DFT results

compound & symmetry & system & theory & remark & electron effective mass m* [m0] \\
\hline
h-BN & P63/mmc & at 3 GPa & GFN1-xTB (tight binding) & - & 0.53 \\
Ba$_{2}$ScTaO$_{6}$ & #38 & ε = +1% along [010], all other strain components zero & GGA-PBE & - & 0.82 \\
chalcopyrite MgSiP$_{2}$ & - & uniaxial strain ∥ [001]: -0.8% & GGA-PBEsol & - & 0.34 \\
Zn5Se2Te3 & Cm & - & GGA-PBEsol & - & 0.08 \\
GeSi$_{2}$N$_{4}$ & #6 & - & GGA-PBEsol & - & 0.41 \\
CuScO$_{2}$ & #194 & lattice parameters set to CuInO$_{2}$ values & GGA-PBEsol & - & 1.08 \\
NaIn5S8 & F-43m & - & GGA-PBEsol & - & 0.09 \\
Pt$_{3}$PO$_{4}$F$_{3}$ & #146 & - & vdW-DF-cx & - & 0.93 \\
Cd$_{5}$S$_{3}$Se$_{2}$ & #8 & under biaxial strain of +3% in the (001) plane & RPBE+D3 & - & 0.10 \\
CaPdBr6 & R-3 & - & PW91 & doubtful & 2.55 \\
alpha-Cs$_{3}$Sb$_{2}$Cl$_{9}$ & #150 & under an applied pressure of 4 GPa & LAK & - & 0.42 \\
YNbO$_{4}$ & #14 & ε = +2.4% along [001], all other strain components zero & GGA-PBE & doubtful: the differences between the cells may be largely numerical noise or rounding & 0.72 \\
CdZnGe$_{2}$O$_{6}$ & #146 & - & GGA-PBEsol & - & 0.21 \\
Hf$_{5}$S$_{8}$Se$_{2}$ & #164 & - & PBE+D3(BJ) & - & 0.54 \\
Y$_{2}$ScInN$_{4}$ & #119 & - & r2SCAN meta-GGA & - & 0.35 \\
ScGaSi2O7 & C2 & on the lattice of ScInSi2O7 & DFT-LDA & - & 0.57 \\